First-principles data

Formula  Symmetry  System  Functional  Remark  Formation energy [eV]
C14 Be2W  -  neutral Be vacancy defect (Vac(Be)) (site 1 of 2), 36-atom cell, W-rich  DFT-PBEsol  -  2.49
Sn6Ge5Si  P3m1  neutral Sn vacancy defect (Vac(Sn)) (site 6 of 6), 36-atom cell, from the pure elements  vdW-DF-C09  doubtful: it includes the strain energy of another functional's geometry  0.21
Mg3Y2Si3N8  Pm  neutral N vacancy defect (Vac(N)) (site 1 of 6), 32-atom cell, from the pure elements  DFT-PBEsol  -  2.90
Ag5In3  P3m1  neutral Ag vacancy defect (Vac(Ag)) (site 2 of 5), 32-atom cell, Ag-rich  N12  doubtful: it includes the strain energy of another functional's geometry  0.94